DFT results

DFT (PBEsol) run on Ga-doped rutile TiO2 with 2 Ga replacing Ti and 1 O vacancy per 8 formula units, lowest-energy configuration found, (001) film under -2% biaxial strain, space group P1 (remark: not checked against measurements) finished: softest optical mode frequency at Γ (23 atoms per cell, LO-TO splitting not included) = 58 1/cm, highest optic-mode wavenumber at the Brillouin-zone centre (cell of 23 atoms, LO–TO splitting omitted) = 840 1/cm
DFT (PBEsol) run on perovskite-structured SrSnO3, film orientation (110), biaxial strain -2%, space group Pnma (No. 62) (remark: not checked against measurements) finished: softest optical mode frequency at Γ (20 atoms per cell, LO-TO splitting not included) = 98 1/cm, highest optic-mode wavenumber at the Brillouin-zone centre (cell of 20 atoms, LO–TO splitting omitted) = 736 1/cm